Calculated properties

At the r²SCAN level, a free-standing 0.84 nm diameter [001] nanowire of ZrSi2 [Cmcm] (12 atoms per repeat, as Zr4Si8) (remark: magnetic here, unlike the bulk, perhaps spuriously) shows a mean change in bond length on relaxing from the ideal cut of -1.8 % and a largest distance between nuclei across the wire of 7.2 Å.
At the r²SCAN level, a free-standing 1.46 nm diameter [110] nanowire of PtAl2 [Fm-3m] (41 atoms per repeat, as Al27Pt14) shows a mean change in bond length on relaxing from the ideal cut of -1.7 % and a largest distance between nuclei across the wire of 13.4 Å.
According to r²SCAN, a freestanding 0.62-nm-diameter nanowire oriented along the [110] direction of Al$_2$Sc [#227] (9 atoms per unit cell, composition Al$_6$Sc$_3$) (remark: magnetic here, unlike the bulk, perhaps spuriously) has a mean change in bond length on relaxing from the ideal cut of -3.1 % and a largest distance between nuclei across the wire of 4.6 Å.
According to r²SCAN, a freestanding 1.3-nm-diameter nanowire oriented along the [100] direction of HfSi$_2$ [#63] (30 atoms per unit cell, composition Hf$_{10}$Si$_{20}$) (remark: partly reconstructed from the ideal cut) has a mean change in bond length on relaxing from the ideal cut of -0.6 % and a largest distance between nuclei across the wire of 11.7 Å.